Calculated properties

formula & symmetry & case & functional & remark & energy of formation [eV/atom] \\
\hline
In$_3$Au$_2$P$_5$ & C2/m & - & DFT (PBEsol) & - & 0.05 \\
Ba$_2$SnTe$_3$ & P-3m1 & - & DFT (PBEsol) & - & -1.25 \\
Ca2Ir2InSn3 & Cm & - & DFT (PBEsol) & - & -0.58 \\
strontium zinc oxide & R-3m & - & MACE-MPA-0+D3(BJ) (machine-learned potential) & - & -2.14 \\
yttrium fluoroselenide & P6$_3$/mmc & - & r2SCAN meta-GGA & - & -3.18 \\
Zr$_2$Ta$_2$WC$_5$ & C2/m & - & HSE06 hybrid DFT & doubtful: it includes the strain energy of another functional's geometry & -0.68 \\
ZrVN$_2$ & P3m1 & - & r2SCAN meta-GGA & - & -1.47 \\
La$_4$AgAl & P4/mmm & - & vdW-DF3-opt2 & doubtful: it includes the strain energy of another functional's geometry & -0.19 \\
Sc$_3$AsSe & P2$_1$/m & - & r2SCAN meta-GGA & - & -1.36 \\
BiInO3 & Pnma & - & HSE06 hybrid DFT & - & -1.31 \\
La$_3$AuAg$_3$ & Imm2 & - & vdW-DF-cx & doubtful: it includes the strain energy of another functional's geometry & -0.32 \\
arsenic selenide & C2/m & freestanding sheet, 1 layer thick & PET-OMat-S+D3(BJ) (machine-learned potential) & - & -0.02 \\
K$_4$Cd$_2$PbSn & Amm2 & - & PET-OMAD-S (machine-learned potential) & - & -0.19 \\
TiPtS$_3$O & Cm & - & r2SCAN meta-GGA & - & -0.98 \\
SnGe4S2Te3 & R3m & - & r2SCAN meta-GGA & - & -0.11 \\
Ga$_3$NPSb & Imm2 & - & r2SCAN+D3(BJ)-ATM & - & -0.11 \\
InGa3N2Sb2 & R3m & - & r2SCAN+D4 & - & 0.12 \\
silver hydrogen phosphate & P3$_1$12 & - & MACE-MPA-0 (machine-learned potential) & - & -1.38 \\
Sr$_2$TeSeV$_4$O$_{16}$ & C2/m & - & SCAN+rVV10 & - & -2.36 \\
CuHgInTe3 & Cm & - & DFT (PBEsol) & - & -0.19 \\
Mg$_2$SbAsSe$_6$ & R3 & - & PBEsol+D3 & - & -0.50 \\
KLiCu$_2$Br$_4$ & I222 & - & PBEsol+D3(BJ) & doubtful: it includes the strain energy of another functional's geometry & -1.04 \\
BeTlBr$_3$ & C2/m & - & GAM & doubtful: it includes the strain energy of another functional's geometry & -0.90 \\
LaIrZn & P-6m2 & - & PET-OMat-S (machine-learned potential) & - & -0.56 \\
TiBi$_2$ & I4/mcm & - & DFT (PBEsol) & - & -0.22 \\
ScPd$_4$Au & Cmmm & - & DFT (PBEsol) & - & -0.61 \\
IrCoPtAl & P4mm & - & HSE06 hybrid DFT & doubtful: it includes the strain energy of another functional's geometry & -0.73 \\
LaBiO4 & C2/c & - & TM & doubtful: it includes the strain energy of another functional's geometry & -2.11 \\
wolframite indium tantalate & - & - & MACE-MPA-0 (machine-learned potential) & - & -2.52 \\
NaSrLaF$_6$ & P3 & - & AM05 & doubtful: it includes the strain energy of another functional's geometry & -3.73 \\
AlGaSe$_2$ & Cm & - & SCAN+rVV10 & doubtful: the cell isn't fully relaxed & -0.72 \\
Cr$_3$Pt$_3$Au$_2$ & Cmmm & - & HSE06 hybrid DFT & not the ground state & -0.22 \\